Computed values

- CH<sub>3</sub>-decorated Si dangling bond with three Si back-bonds near the HfO<sub>2</sub>/Si(001) interface, 0.6 Å into the Si from interface 1, the upper (001) face of Si against HfO2: hybrid DFT (HSE06) (remark: one site in one model; the site was built around H, so may be tight; a lower structure may be missing; its depth differs with its charge; not checked against measurements) E<sub>bind</sub> (>0 = bound) relative to free CH<sub>3</sub>•, charge 0 before and after 2.04 eV, energy to remove the bound CH<sub>3</sub> as a free radical, with E<sub>F</sub> at mid-gap of Si 2.04 eV, energy released on binding a free CH<sub>3</sub> radical, Fermi level at the conduction band minimum of Si 1.76 eV